DFT results

MoWS$_{2}$Te$_{2}$ in P-6m2, +1.5% biaxial strain in the (0001) plane; PBE+D3(BJ); E$_{strain}$: 6.147 meV per atom; mean in-plane stress σ$_{∥}$ (positive = tensile): 3.229 GPa